Simulation summary

compound & theory & remark & result \\
\hline
lone Mn adatom at a square-microfaceted A step on Al(111) & transition-state theory on PBEsol with r²SCAN+rVV10's prefactor & the same calculation in r2SCAN+rVV10 missed its lab check on barriers; the adatom is metastable, as it's lower once it enters or rearranges the surface; the prefactor is assumed, and may be tenfold off & exchange rate per path for step descent at 25 °C 1e+11 s⁻¹ \\
a single Au adatom at an A step (with a square microfacet) of Pd(111) & transition-state theory on RPBE with PBEsol's prefactor & the same calculation in r2SCAN+rVV10 missed its lab check on barriers; the slab's magnetism may be an artefact; the prefactor is assumed, and may be tenfold off & exchange rate per path for step descent at 25 °C 7200 s⁻¹; exchange rate per path for step descent at 100 °C 330000 s⁻¹; exchange rate per path for step descent at 250 °C 2.5e+07 s⁻¹; exchange rate per path for step descent at 400 °C 2.8e+08 s⁻¹ \\
a single Ni adatom at a close-packed step of Au(100) & transition-state theory on RPBE with r²SCAN+rVV10's prefactor & the same calculation in r2SCAN+rVV10 missed its lab check on barriers; the prefactor is assumed, and may be tenfold off; only a scale, as the barrier is under 3 kT & exchange rate per path for step descent at 250 °C 3e+11 s⁻¹; exchange rate per path for step descent at 400 °C 5.5e+11 s⁻¹ \\
isolated Co adatom at the B-type step (triangular microfacet) on Ru(0001) & transition-state theory on PBEsol & the same calculation in r2SCAN+rVV10 missed its lab check on barriers; the prefactor is assumed, and may be tenfold off & exchange rate per path for step descent at 25 °C 0.019 s⁻¹; exchange rate per path for step descent at 100 °C 14 s⁻¹; exchange rate per path for step descent at 250 °C 26000 s⁻¹; exchange rate per path for step descent at 400 °C 1.7e+06 s⁻¹ \\
isolated Fe adatom at the B-type step (triangular microfacet) on Ag(111) & transition-state theory on r²SCAN+rVV10 & this method missed its lab check on barriers; the prefactor is assumed, and may be tenfold off & exchange rate per path for step descent at 25 °C 4.5e+10 s⁻¹; exchange rate per path for step descent at 100 °C 9.7e+10 s⁻¹ \\
a single Cu adatom at an A step (with a square microfacet) of Zn(0001) & transition-state theory on r²SCAN+rVV10 & this method missed its lab check on barriers; the adatom is metastable, as it's lower once it enters or rearranges the surface; only a scale, as the barrier is under 3 kT & exchange rate per path for step descent at 25 °C 1.8e+12 s⁻¹; exchange rate per path for step descent at 100 °C 1.8e+12 s⁻¹; exchange rate per path for step descent at 250 °C 1.8e+12 s⁻¹; exchange rate per path for step descent at 400 °C 1.9e+12 s⁻¹ \\
lone W adatom at a square-microfaceted A step on Ir(111) & transition-state theory on r²SCAN+rVV10 & this method missed its lab check on barriers; the prefactor is assumed, and may be tenfold off & exchange rate per path for step descent at 25 °C 660 s⁻¹; exchange rate per path for step descent at 100 °C 58000 s⁻¹; exchange rate per path for step descent at 250 °C 9.4e+06 s⁻¹; exchange rate per path for step descent at 400 °C 1.6e+08 s⁻¹ \\
single In adatom at a close-packed step on the Ta(110) surface & transition-state theory on RPBE with PBEsol's prefactor & the same calculation in r2SCAN+rVV10 missed its lab check on barriers; the prefactor is assumed, and may be tenfold off & exchange rate per path for step descent at 25 °C 0.049 s⁻¹; exchange rate per path for step descent at 100 °C 25 s⁻¹; exchange rate per path for step descent at 250 °C 29000 s⁻¹; exchange rate per path for step descent at 400 °C 1.5e+06 s⁻¹ \\
lone Co adatom at a square-microfaceted A step on Pt(111) & transition-state theory on PBEsol & the same calculation in r2SCAN+rVV10 missed its lab check on barriers; the prefactor is assumed, and may be tenfold off & exchange rate per path for step descent at 25 °C 960000 s⁻¹; exchange rate per path for step descent at 100 °C 2e+07 s⁻¹; exchange rate per path for step descent at 250 °C 6e+08 s⁻¹; exchange rate per path for step descent at 400 °C 4.1e+09 s⁻¹ \\